Crystal, Space group, Case, Functional, Remark, Electron affinity [eV], observed
3R-MoS2, R3m, "sheet, 1 layer", LDA, -, 4.21, MoS2 (P63/mmc): electron affinity = 4 eV
cubic aluminum nitride (110), F-43m, slab thickness = 4.6 Å, r²SCAN, -, 3.33, AlN (P63mc): electron affinity = 1.9 eV
ordered Sn0.5Ge0.5O2 (010), Pmn21, slab thickness = 9.3 Å, PBE+D3(BJ), -, 6.58, -
MoSSe, Cm, "sheet, 1 layer", HSE06@PBE, doubtful, 3.30, -
Ta2O5, Cmmm, "(010) surface, 6.6 Å film", PBE0@PBE, -, 2.84, Ta2O5 (phase not stated): electron affinity = 3.3 eV
ordered Ga0.5Al0.5N (11-20), P3m1, slab thickness = 9.4 Å, SCAN, -, 3.36, -
potassium iodide, -, "(001) thin film, thickness ~10 Å, Na replacing the outermost K atoms", PBEsol, -, 2.67, -
HfZrSe2S2, -, sheet, HSE06, -, 5.07, -
HfSnS4 (110), Imma, slab thickness = 7.8 Å, PBE0@PBE, -, 4.65, -
PdSeS (010), P212121, slab thickness = 8.7 Å, PBEsol, -, 4.72, -
ordered In0.5Ga0.5Se0.625S0.375, -, atomically thin sheet, PBE, doubtful, 4.42, -
GeSiO4, Cmmm, "(100) surface, 6.1 Å film", rSCAN, -, 4.98, -
CuSi2P3 (11-20), P3m1, slab thickness = 3.7 Å, PBE, -, 4.50, -
CsKTe3 (110), Cmc21, slab thickness = 6.9 Å, PBE, -, 3.18, -
ordered Sn0.5Ge0.5Se0.5Te0.5, Pmc21, "atomically thin sheet, N = 3 layers", HSE06@PBE, doubtful, 3.43, -
Ga2AsSb, R3m, "(11-20) surface, 10.4 Å film", PBEsol, -, 4.14, -
In2AlAs3 (11-20), P3m1, slab thickness = 6.4 Å, revPBE, -, 4.44, -
CdSiNSb (11-20), P3m1, slab thickness = 9.8 Å, LDA, -, 4.23, -
LaTaO4, Cmc21, "(010) surface, 7.5 Å film", PBE, -, 3.02, -
hafnium silicate (110), I41/amd, slab thickness = 9.3 Å, PBE0@PBE, -, 2.51, -
Ga2AlAs3 (010), Imm2, slab thickness = 12.1 Å, PBE+D3, -, 4.12, -
Mg2SSe, R3m, "(11-20) surface, 6.1 Å film", HSE06@PBE, -, 2.83, -
Sc2In2AlN5, Imm2, "(010) surface, 4.6 Å film", AM05, -, 3.11, -
SrAgAs, P63/mmc, "(11-20) surface, 6.7 Å film", r²SCAN, -, 3.89, -
2H-WTe2, P63/mmc, "sheet, 1 layer", LDA, -, 3.84, -
rock-salt yttrium nitride (001), Fm-3m, slab thickness = 14.6 Å, HSE06@PBE, -, 2.62, -
Cs3BrI2 (100), Cmmm, slab thickness = 15.7 Å, PBE, -, 1.37, -
4H-tin disulfide, -, "atomically thin sheet, 1-layer", PBE+D3(BJ), -, 5.17, "SnS2 (P-3m1): electron affinity = 4.16 eV (single crystal, 300 K, slight surface contamination, possible band bending, XPS and IPES)"
Sc2O3, R-3c, "(0001) surface, 7.2 Å film", HSE06, -, 2.80, -
magnesium oxide (001), -, slab thickness = 8.4 Å, PW91, -, 1.73, "MgO (rocksalt, Fm-3m): electron affinity = 0.85 eV (300 K)"
CuPt-type In0.5Ga0.5As (11-20), -, slab thickness = 12.5 Å, PBE+D3(BJ), -, 4.12, -
BiSbSeTe2, P2/m, "atomically thin sheet, N = 2 layers", r2SCAN+D3(BJ), -, 4.44, -